When tetragonal Ag2Sn (I4/mmm) is calculated with GGA-PBEsol (remark: doubtful), the avg. Fermi velocity vF is 9.872 10⁵ m/s.
We ran HSE on tetragonal AuBa2Mg (P4/mmm) (remark: doubtful) and found that its avg. Fermi velocity vF is 4.265 10⁵ m/s.